Simulation summary

Bi1 In1 (P4/nmm, no. 129), (100) face, 12.2 Å thin film by GGA-PBEsol => surface energy 0.49 J/m²
Na2 O4 Sn1 Zn1 (C2/m, no. 12), (010) face, 4.7 Å thin film by GGA-PBEsol => surface energy 1.38 J/m²
rutile MgF2 (P42/mnm, no. 136), (101) face, 7.7 Å thin film by GGA-PBE => surface energy 0.72 J/m²
NbW (Cmmm), (010) surface, 4.5 Å film by WC (remark: doubtful: it includes the strain energy of another functional's geometry) => surface energy 2.90 J/m²